Calculations on adsorbed F* on the (111) facet of Rh [#225] (unreconstructed, with the B step (close-packed, with a triangular microfacet), on the vicinal (332) surface with terraces 12.3 Å wide, one F per 8.0 Å of step, with F at the step, bonded to 2 Rh of the step's edge) with DFT-PBEsol yield a Δz above the unrelaxed step-edge atoms of 1.29 Å, a signed horizontal distance from the ideal, unrelaxed step edge (downhill positive) of 0.74 Å and a shortest fluorine-rhodium distance of 2.08 Å.